crystal & symmetry & system & functional & result & expt. \\
\hline
Ga3PAs2 & Cc, #9 & - & r2SCAN meta-GGA & computed smallest direct gap 1.393 eV & - \\
Ga2S2Te & Cc & (010) surface, 10.4 Å film & DFT (PBEsol) & computed smallest direct gap 0.892 eV & - \\
SnMgSr & Pnma, #62 & (001) surface plane, d_slab = 8.7 Å & HSE06 hybrid DFT & computed smallest direct gap 0.504 eV & - \\
orthorhombic SiAs2 & Pbam, #55 & - & DFT-LDA & computed smallest direct gap 1.091 eV & - \\
beta-As2Te3 & R-3m, #166 & isolated sheet, 3-layer-thick film & HISS+SOC & computed smallest direct gap 0.620 eV; hole mass (harmonic mean over directions) 0.244 m_e & bulk As2Te3 (monoclinic, C2/m): band gap 1.0 eV (0 K) \\
Lu2Te3 & R-3, #148 & - & HSE06 hybrid DFT & computed smallest direct gap 1.965 eV & - \\
AgBa2SbO6 & I4/m, #87 & (100) surface plane, d_slab = 5.6 Å & HSE03 & computed smallest direct gap 1.240 eV & - \\
MgC2 & P4_2/mnm, #136 & (110) surface plane, d_slab = 8.3 Å & HSE06 hybrid DFT & computed smallest direct gap 3.989 eV & - \\
AuSr2N & R3m, #160 & (11-20) surface plane, d_slab = 3.8 Å & HSE06 hybrid DFT & computed smallest direct gap 1.500 eV & - \\
CsRbHOCl & Cm & (010) surface, 10.8 Å film & HSE06 hybrid DFT & computed smallest direct gap 3.292 eV & - \\
Ca4SrS5 & C2/m, #12 & (100) surface plane, d_slab = 11.6 Å & HISS & computed smallest direct gap 2.541 eV & - \\
CuCs2BrCl6 & I4/mmm, #139 & (100) surface plane, d_slab = 11.2 Å & HSE06 hybrid DFT & computed smallest direct gap 1.533 eV & - \\
SnLi2O3 & Cmc2_1, #36 & (100) surface plane, d_slab = 5.0 Å & DFT-LDA & computed smallest direct gap 2.425 eV & - \\
GaNaO2 & - & film with its surfaces parallel to the (010) planes, ca. 7 Å thick, outermost sodium exchanged for silver & HSE06 hybrid DFT & computed smallest direct gap 3.040 eV & - \\
PbAg2Br4 & C2/m, #12 & (110) surface plane, d_slab = 12.7 Å & HSE06 hybrid DFT & computed smallest direct gap 3.660 eV & - \\
Bi4In2Ba3 & - & film with its surfaces parallel to the (010) planes, slab thickness of about 7 Å, surface indexed in the ordered cell & r2SCAN meta-GGA & computed smallest direct gap 0.306 eV & - \\
AuAg3S2 & Ibam, #72 & (010) surface plane, d_slab = 19.0 Å & DFT (PBEsol) & computed smallest direct gap 0.875 eV & - \\
PbCa2 & Pnma, #62 & (100) surface plane, d_slab = 11.0 Å & DFT-LDA & computed smallest direct gap 0.548 eV & bulk PbCa2 (PbCl2 type, Pnma): band gap 0.46 eV \\
SrH2PbO2Br2 & Cm, #8 & (010) surface plane, d_slab = 8.1 Å & HSE06 hybrid DFT & computed smallest direct gap 4.374 eV & - \\
BaCuBSe3 & C2/m & - & HSE12s+SOC & computed smallest direct gap 1.577 eV; hole mass (harmonic mean over directions) 0.563 m_e & - \\
CdSbO2F & P2_1/m, #11 & - & HSE06+D3 & computed smallest direct gap 3.177 eV & - \\
CsAsF4 & C2, #5 & (100) surface plane, d_slab = 7.6 Å & HSEsol+SOC & computed smallest direct gap 6.390 eV & - \\
Ta2CaO6 & C2/m, #12 & (010) surface plane, d_slab = 7.6 Å & mBEEF & computed smallest direct gap 4.225 eV & - \\
CaLiAs & P4/nmm, #129 & (001) surface plane, d_slab = 13.7 Å & HSE06 hybrid DFT & computed smallest direct gap 1.485 eV & - \\